Calculated properties

SiFI3* dissociation into SiI3* and F* on the Si-terminated C49-TiSi2(021) surface (a < c < b) was studied in harmonic transition-state theory on r2SCAN+rVV10//rev-vdW-DF2 (remark: the same calculation in rev-vdW-DF2 missed its lab check on barriers; the surface itself rearranges; an adsorbate has partly split; the path may rise further; only an estimate, as no saddle converged), where its log10 of the reverse rate constant in s⁻¹ at 300 °C, per site at unit coverages equals 2.1. The reaction P-O + H2S → P-SH + H-O of one molecule with one P-O bond in P-doped silica glass (PSG, atomic P/Si = 1/8, Si32P4O74 supercell) (at one 1.55 Å bond picked as typical, with the attacked P bonded to 4 O, and the leaving O to 1 P and 1 Si at an angle of 152° to the bond, with the molecule beside it, before it reacts) was studied in r2SCAN+rVV10 (remark: the glass is a bond-switching model), where its d(P–O) between the attacked and leaving atoms equals 1.55 angstrom, its P–S_mol distance at the attacked P equals 3.53 angstrom, its d(S_molecule–H_transferred) equals 1.35 angstrom and its d(O_leaving–H_transferred) equals 5.23 angstrom. Reacted SiH2(NHtBu)2 (split into C8H21N2Si (on Si) and H (on Si)) on bare Si(100), with buckled dimers (p(2×2)) (coverage 0.42 per nm²) was studied in r2SCAN on r2SCAN+rVV10 geometries (remark: other products may be lower), where its ΔVL on adsorption with respect to the adsorbate-free substrate equals -0.87 eV. The H_i–La_Zr center in ordered Hf0.5Zr0.5O2 [Pc, #7] (polar orthorhombic phase, Hf and Zr in alternate (001) planes, charge 0, C1 symmetry, local vibrational mode: the 2nd highest of 2, a bend or wag of H across its bond to O) was studied in HSE06 at r2SCAN's lattice, where its ω_harm equals 957 cm⁻¹. Within rev-vdW-DF2, CH3CHI/Pt(111) is found to have a net Bader charge of the adsorbate of 0.30 e, a ΔΦ_ads at an area of 1.29 nm² per adsorbate of -0.94 eV and a highest-frequency harmonic mode of the adsorbate of 2996 cm⁻¹. A recoiling Hf atom in HfO2 (monoclinic baddeleyite structure, axes a < b < c, β = 99°, bonded to 7 O, 192-atom cell at 0 K, kicked about 3° off [010], 38° from pointing at a bonded neighbour, on a line that passes 1.3 Å from the O atom 1.6 Å ahead, one trajectory after a recoil of 42.8 eV) was studied in RPBE on r2SCAN geometries (remark: not checked against measurements), where its maximum potential energy along the trajectory relative to the perfect crystal equals 29.04 eV. atomic O adsorbed on Ru/Si-terminated CsCl-type RuSi(110) precovered with 14.4 Si per nm² (0.97 nm² cell) was studied in rev-vdW-DF2, where its net Bader charge of the adsorbate equals -1.63 e, its adsorbate-induced work function change equals 0.10 eV and its highest-frequency harmonic mode of the adsorbate equals 670 cm⁻¹. Within ωB97M-V with measured sublimation enthalpies and rev-vdW-DF2's formation energy of the solid, the net reaction TiI4(g) + 2SiH3N(CH3)2(g) = TiSi(s) + SiI4(g) + 2HN(CH3)2(g) + 2H2(g) (remark: this method missed its lab check) is found to have a ΔrH(298 K) of -0.46 eV.